Simulation summary

| compound | space group | system | theory | remark | net moment [μB per atom] |
|---|---|---|---|---|---|
| Mg5FeS6 | C2/m | - | r²SCAN | - | 0.3 |
| ordered VS₁.₅Se₀.₅ | P3m1 | in the Cr₂S₃Se lattice | rev-vdW-DF2 | - | 0.2 |
| EuRh₂ | Fd3̄m | biaxial ε∥ = -1.2%, (001) plane | PBEsol | - | 2.1 |
| Li₃NpSe₄ | Fmmm | - | PBEsol+U | - | 0.2 |
| Ca₂IrInO₆ | C2/m | in the Sr₂IrInO₆ lattice | PBEsol | - | 0.2 |
| FeIr₃ | Pm3̄m | ε_[001] = -1.6%, uniaxial | LDA | - | 0.0 |
| Co₄NiSi₅ | P4/m | - | PBEsol | - | 0.1 |
| KCdCrBr6 | P312 | -1% biaxial strain in the (0001) plane | LDA | - | 0.3 |
| Mn₂MoN | R3m | biaxial ε∥ = +2%, (112̄0) plane | HISS | - | 1.5 |
| Ti3Au2In | P4/mmm | at 8 GPa | r²SCAN-L | doubtful | 0.4 |
| gadolinium cuprate | I4/mmm | ε_[100] = -1.6%, uniaxial | HSE06 | - | 2.0 |
| Np₂Pd₂In | P4/mbm | - | r²SCAN+SOC | not the ground state | 1.5 |